Computed values

crystal & symmetry & system & method & remark & result \\
\hline
wurtzite gallium mononitride & - & Ga vacancy adjacent to O on the N site (V_Ga–O_N), total magnetic moment 1 μB for q = -1 and 0 μB for q = -2 & HISS & such values missed their lab check & PL band width W(0 K) for electron capture by the -1 state 0.46 eV; photoluminescence linewidth at 0 K for recombination of a valence-band hole with the defect in charge state -2 0.44 eV \\
baddeleyite-type hafnium(IV) oxide & - & W at an interstitial site (W_i), total magnetic moment 1 μB for q = +1 and 0 μB for q = 0 & DD-r²SCAN & the spin is unsure; the host also self-traps holes; such values missed their lab check & photoluminescence linewidth at 0 K for recombination of a valence-band hole with the defect in charge state 0 0.48 eV \\
4H-carborundum & - & Mg on the Si site adjacent to Mg on the Si site (Mg_Si–Mg_Si), one Si(h) and one Si(k) site, total magnetic moment 5 μB in charge state +1 and 4 μB in charge state 0, metastable configuration for charge 0 & HSE & the spin is unsure; such values missed their lab check & PL band width W(0 K) for electron capture by the +1 state 0.27 eV \\
monoclinic zirconium(IV) oxide & - & vanadium on the Zr site, total magnetic moment 0 μB for q = +1 and 1 μB for q = 0 & HSE & the host also self-traps holes; such values missed their lab check & photoluminescence linewidth at 0 K for recombination of a valence-band hole with the defect in charge state 0 0.48 eV \\
monoclinic InGaZnO4 (indium gallium zinc oxide) & P2/m, #10 & F at an interstitial site adjacent to F at an interstitial site (F_i–F_i), ordered cation arrangement, net magnetization 1 μB (q = -1), 0 μB (q = -2), local-minimum rather than ground-state structure for q = -2 & HISS & one charge is never the lowest (negative U); such values missed their lab check & photoluminescence linewidth at 0 K for recombination of a valence-band hole with the defect in charge state -2 0.50 eV \\
alpha-aluminum(III) oxide & R-3c, #167 & O vacancy adjacent to Ga on the Al site (V_O–Ga_Al), spin-polarized, total moment 0 μB at charge state +2 and 1 μB at charge state +1, not the lowest-energy structure but a metastable one at charge state +2 & HISS & one charge is never the lowest (negative U); such values missed their lab check & PL band width W(0 K) for electron capture by the +2 state 0.69 eV; photoluminescence linewidth at 0 K for recombination of a valence-band hole with the defect in charge state +1 0.70 eV \\
diamond cubic elemental silicon & Fd-3m, #227 & S on a lattice site adjacent to In on a lattice site (S_Si–In_Si), total magnetic moment 0 μB for q = +1 and 1 μB for q = 0 & r²SCAN & such values missed their lab check & PL band width W(0 K) for electron capture by the +1 state 0.06 eV; photoluminescence linewidth at 0 K for recombination of a valence-band hole with the defect in charge state 0 0.07 eV \\
2H-aluminium nitride & - & H at an interstitial site adjacent to Ti on the Al site (H_i–Ti_Al), spin-polarized, total moment 1 μB at charge state +1 and 0 μB at charge state 0, not the lowest-energy structure but a metastable one at charge state 0 & DD-r²SCAN & one charge is never the lowest (negative U); a lower electronic state was found; such values missed their lab check & photoluminescence linewidth at 0 K for recombination of a valence-band hole with the defect in charge state 0 0.55 eV \\
β-trisilicon tetranitride & P63/m, #176 & H at an interstitial site adjacent to antisite Si on the N sublattice (H_i–Si_N), 3-fold Si-coordinated N site, mean distance 1.74 Å, total magnetic moment 0 μB for q = +2 and 1 μB for q = +1, metastable configuration for q = +2 & r²SCAN & one charge is never the lowest (negative U); the pair isn't bound at some charges; such values missed their lab check & PL band width W(0 K) for electron capture by the +2 state 0.65 eV \\
zinc-blende gallium monoarsenide & F-43m, #216 & Nb on the Ga site (Nb_Ga), total magnetic moment 1 μB for q = +1 and 2 μB for q = 0 & DD-r²SCAN & such values missed their lab check & PL band width W(0 K) for electron capture by the +1 state 0.11 eV; photoluminescence linewidth at 0 K for recombination of a valence-band hole with the defect in charge state 0 0.11 eV \\